According to detailed balance with unit sticking on r²SCAN+rVV10//rev-vdW-DF2, SiH₃N(CH₃)₂ on Co/Si-terminated CoSi(100) (remark: the same calculation in rev-vdW-DF2 missed its lab check on binding energies; some starts fell apart, so it may be short-lived; the slab's lower magnetic state isn't used) has a log10 of the desorption rate constant in s⁻¹ (200 °C) of -5.9, a log10 of the desorption rate constant in s⁻¹ (300 °C) of -1.7 and a log10 of the desorption rate constant in s⁻¹ (400 °C) of 1.3.
According to r²SCAN, an In atom (bonded to 6 O; 2.79 Å from the defect) at interstitial H (charge +1; as a hydroxyl; nearest metals Zn at 2.4 Å, In at 2.5 Å, In at 2.8 Å, In at 3.0 Å and In at 3.1 Å) in amorphous In-Ga-Zn oxide (In:Ga:Zn = 5:1:3) (remark: not checked against measurements; a learned potential made the glass; without the cell's charged background, about 0.2 eV higher per unit of positive charge; with the core hole its sign may differ) has an initial-state In 1s binding-energy shift (relative to its element's mean in the defect-free film) of 0.14 eV and an initial-state In 1s binding-energy shift (relative to the same atom without the defect) of 0.03 eV.
At the r²SCAN level, a Zn atom (neighbours O at 1.93, 1.96, 2.00 and 2.09 Å; nearest metal In at 2.90 Å; 2.22 Å from the defect) at an O vacancy (charge +2; the missing O was bonded to 2 In and 2 Zn; nearest metals Zn at 2.2 Å, Zn at 2.7 Å, In at 2.9 Å, Ga at 3.1 Å and Ga at 3.1 Å) in a-InGaZnO (In:Ga:Zn = 3:1:1) (remark: not checked against measurements; a learned potential made the glass; without the cell's charged background, about 0.2 eV higher per unit of positive charge; with the core hole its sign may differ) shows an initial-state Zn 1s binding-energy shift (relative to its element's mean in the defect-free film) of 0.50 eV and an initial-state Zn 1s binding-energy shift (relative to the same atom without the defect) of 0.91 eV.
At the r²SCAN + T-matrix and Boltzmann transport level, a vacant O lattice site in rhombohedral indium gallium zinc oxide in R3m (ordered cell, site: O (nearest neighbors 1 Ga, 3 In), charge state: +2, defect conc.: 1e20 cm^-3, carrier scattering excluded, directional avg.) (remark: this method missed its lab check on dopants that give free carriers; the defect's scattering is probably a little low; the real, disordered material conducts heat much less well; a lower structure may have been missed; this charge state may not be the stable one) shows a lattice thermal conductivity at 300 K (free paths limited by boundaries to 20 nm) of 4.95 W/(m K), a lattice thermal conductivity at 300 K (free paths limited by boundaries to 100 nm) of 8.38 W/(m K) and a lattice thermal conductivity at 300 K (free paths limited by boundaries to 1000 nm) of 14.2 W/(m K).
At the r²SCAN on r²SCAN+rVV10 geometries level, an O atom (in O2; bonded to O, and to As of the surface) of reacted O3 (split into O2 (on As and Ga) and O (on Ga)) on bare GaAs(110) (coverage 0.74 per nm²) (remark: other products may be lower) shows a Bader charge of O (ground state) of -0.51 e.
At the a collision-limit estimate on ωB97M(2)//PBE0-D3(BJ) level, the gas-phase reaction Rh(Me-amd)(CO)2 → Rh(CO)2 + Me-amd (Me-amd: N,N'-dimethylacetamidinato) (remark: not checked against measurements; far from the other functionals) shows a log10 of an upper bound on the high-pressure rate constant in s⁻¹ (200 °C) of -24.5, a log10 of an upper bound on the high-pressure rate constant in s⁻¹ (300 °C) of -16.7 and a log10 of an upper bound on the high-pressure rate constant in s⁻¹ (400 °C) of -11.1.
At the r²SCAN on r²SCAN+rVV10 geometries level, one Ne atom in non-crystalline SiO₂ (closest guest–host pair Ne···O at 2.49 Å, in one cell's bottleneck, bounded by a ring of 7 Si plus 7 O and centred 2.05 Å from the nearest atom of the glass without the guest) (remark: not checked against measurements; a learned potential made the glass) shows a barrier to permeation (highest point of the easiest path through the glass, relative to the free gas) of 0.36 eV and a barrier to diffusion (highest point of the easiest path through the glass, relative to the lowest site) of 0.43 eV.
According to RPBE//rev-vdW-DF2, adsorbed CH₃ on the Al/Ir-terminated (110) surface of IrAl (surface cell area 1.02 nm²) (remark: not checked against measurements) has a mean adsorption energy per adsorbate (negative if bound) (1.0 per nm²) of -1.58 eV, a mean adsorption energy per adsorbate (negative if bound) (3.9 per nm²) of -1.57 eV, a mean adsorption energy per adsorbate (negative if bound) (5.9 per nm²) of -1.54 eV, a mean adsorption energy per adsorbate (negative if bound) (6.8 per nm²) of -1.51 eV, a mean adsorption energy per adsorbate (negative if bound) (7.8 per nm²) of -1.47 eV and a mean adsorption energy per adsorbate (negative if bound) (8.8 per nm²) of -1.31 eV.